DFT results

HSE06@PBE predicts that the (010) surface of Sr3As4 (Fdd2) (4.4 Å film) has an ionization energy of 3.77 eV.
LDA gives orthorhombic MgZn$_4$S$_5$ (100) (Imm2) (7.6 Å thin film) an ionization energy of 6.34 eV.
GGA-PBE gives the (010) surface of HfZrO4 (P21/m) (3.6 Å film) an ionization energy of 6.08 eV.
LDA predicts that a two-dimensional structure of epsilon-MoO$_3$ (N = 2 layers) has an ionization energy of 8.56 eV. When MoO3 (Pnma) is measured, the ionisation energy is 9.5 eV.
r²SCAN gives Ge (111) (slab thickness 6.7 Å, H-passivated) an ionization energy of 4.81 eV.
vdW-DF2 predicts that orthorhombic Sc$_2$AlN$_3$ (001) (Immm) (9.2 Å thin film) has an ionization energy of 3.41 eV.
GGA-PBEsol gives trigonal PbCdSnTe$_3$ (11$\bar{2}$0) (P3m1) (4.4 Å thin film) an ionization energy of 4.91 eV.
GGA-PBE predicts that InN (11$\bar{2}$0) (9.0 Å thin film) has an ionization energy of 5.32 eV.